Computed values

[DFT-HSE06] Na2CsCl3 (space group P-3m1) (remark: without LO-TO splitting): ω_max(Γ) = 211 cm⁻¹
[PET-OMAD-S (machine-learned potential)] Tl2CuAuI6 (space group I4/mmm) (remark: without LO-TO splitting): ω_max(Γ) = 251 cm⁻¹
[DFT-PBEsol] Pd6Ba2SiAs (space group R-3m) (remark: without LO-TO splitting): ω_max(Γ) = 426 cm⁻¹
[DFT-PBEsol] Ba2Hg2AsSbF2 (space group P4mm) (remark: without LO-TO splitting): ω_max(Γ) = 225 cm⁻¹
[HSE06+D3] tetragonal CHN (space group I4mm), at 0.5 GPa (remark: without LO-TO splitting): ω_max(Γ) = 3206 cm⁻¹
[MACE-MPA-0 (machine-learned potential)] SnAlAuSe4 (space group I-4) (remark: without LO-TO splitting): ω_max(Γ) = 315 cm⁻¹
[PET-OMat-S (machine-learned potential)] RuTa2N3 (space group P-6) (remark: without LO-TO splitting): ω_max(Γ) = 716 cm⁻¹
[DFT-PBEsol] VAg3Sc3S8 (space group R-3m) (remark: without LO-TO splitting): ω_max(Γ) = 323 cm⁻¹
[DFT-PBEsol] SnMg2SiN4 (space group I-4), (001)-plane biaxial strain: -1.5% (remark: without LO-TO splitting): ω_max(Γ) = 776 cm⁻¹
[r2SCAN+D3(BJ)] C6H2B2Cl2O4 (space group P-1), pressure: 6 GPa (remark: without LO-TO splitting): ω_max(Γ) = 3325 cm⁻¹
[PET-OMAD-S (machine-learned potential)] GaCa2Te4 (space group P2_1/m) (remark: without LO-TO splitting): ω_max(Γ) = 234 cm⁻¹
[PET-OMat-S (machine-learned potential)] AlCu2Pt2Ti3 (space group Pmm2) (remark: without LO-TO splitting): ω_max(Γ) = 305 cm⁻¹